Computed values

compound, case, theory, remark, smallest of the three pseudocubic lattice parameters [Å], length of the middle pseudocubic axis [Å], long-axis lattice parameter of the pseudocubic cell [Å]
tetragonal P42/nmc Hf0.5Zr0.5O2 with Zn substituting 9.38% of the cation sites and charge-compensating vacancies on 4.69% of the O sites, "0 GPa, Zr15Hf14Zn3O61 quasirandom supercell, single configuration", LDA, "not checked against measurements; the tetragonal cell is distorted, and is tetragonal only on average", 5.012, 5.061, 5.071